First-principles data

| Formula | Symmetry | System | Theory | Remark | Conduction-band effective mass [m₀] | observed |
|---|---|---|---|---|---|---|
| rhombohedral Zn2GaAl3O8 | R-3m | - | DFT (PBE) | - | 0.30 | - |
| rhombohedral Sc4InN5 | R-3m | uniaxially strained by +1.5% along [11-20] | DFT (PBEsol) | doubtful | 0.36 | - |
| tetragonal Li2TaNbO6 | P4/m | under 3 GPa pressure | DFT (PBE) | - | 0.46 | - |
| orthorhombic HfSi2O6 | C222 | +1.5% shear, axes [001] and [100] | DFT (PBE) | - | 0.58 | - |
| monoclinic Bi2Sb2Se3STe2 | Cm | - | PBE+D3(BJ) | - | 0.13 | - |
| trigonal La5LuO9 | P3m1 | - | DFT (PBE) | - | 2.06 | - |
| nitratine (NaNO3) | R-3c | +1% uniaxial strain along [11-20], other dimensions held | DFT (r2SCAN) | - | 2.50 | - |
| ScAl3N4 | Cm | - | SCAN | - | 0.33 | - |
| tetragonal NaAuRe2O8 | I-4 | under 3 GPa pressure | BLYP | - | 0.77 | - |
| rhombohedral GaAl3O6 | R3 | (0001) biaxial strain, ε∥ = +2.4%, ε⊥ = 0 | PBE+D3 | - | 0.34 | - |
| tetragonal HfZrGe2O8 | I-4 | -0.8% biaxial strain parallel to (001) | revTPSS | - | 0.76 | - |
| 2H-tungsten diselenide | - | - | GFN1-xTB (tight binding) | - | 0.56 | - |
| titanium disulfide (TiS2) | - | two-dimensional crystal, same cell size and shape as SnS2 | DFT (PBEsol) | - | 0.24 | - |
| monoclinic ZnSn2GeO4 | Cm | under 4 GPa pressure | SCAN | - | 1.53 | - |
| rhombohedral Zn2AsI | R3m | - | PBE+D3(BJ) | - | 0.09 | - |
| NaBaZrBiO6 | P4/nmm | -1.5% uniaxial strain along [110] | DFT (PBE) | - | 0.38 | - |
| rutile TiO2 | P42/mnm | +0.75% shear strain between [100] and [001] | mBJ | doubtful | 0.85 | unstrained TiO2 (anatase, I41/amd): electron mass = 1 m_e (smallest effective mass, slightly oxygen-deficient) |
| trigonal Ga2AlN3 | P3m1 | under 6 GPa pressure | DFT (PBEsol) | - | 0.24 | - |
| rhombohedral Na2TaNbO6 | R3 | - | DFT (PBE) | - | 0.77 | - |
| tetragonal AlBN2 | P-4m2 | - | DFT (r2SCAN) | - | 0.41 | - |
| tetragonal K2TaNbO6 | P4/mmm | +3% shear, axes [110] and [001] | DFT (PBE) | doubtful | 0.39 | - |
| monoclinic RbNaH2O2 | Pm | - | DFT (PBE) | - | 0.53 | - |
| tetragonal KNaTa2O6 | P4/mmm | - | DFT (PBE) | doubtful | 0.41 | - |
| trigonal ScYO3 | P3m1 | under 10 GPa pressure | DFT (PBEsol) | - | 0.96 | - |